Calculated properties

formula, functional, remark, "standard deviation over samples of the transition level (+1/-1, between each charge's most stable site, counting only the hydride at -1) [eV]", "standard deviation over samples of the transition level (+1/-1, between each charge's most stable site) [eV]"
H interstitial in amorphous In-W-O (In:W = 5:1), HISS, "a learned potential made the glass; not checked against measurements; single trapped electrons weren't searched, and may be lower in hybrids", 0.10, 0.16